{"formula": "bare amorphous InGaZnO4", "case": "Cl atom (bonded to Al, and to Zn of the surface) of intact adsorbed AlMe2Cl, coverage 0.86 per nm²", "xc": "r2SCAN+rVV10", "remark": "one small patch, and a learned potential made the glass; at best metastable, as a reacted form is lower", "Cl-Al bond distance [Å]": 2.39, "length of the Cl-Zn bond to the substrate [Å]": 2.30, "height above the topmost non-hydrogen atom of the adsorbate-free surface [Å]": 0.5}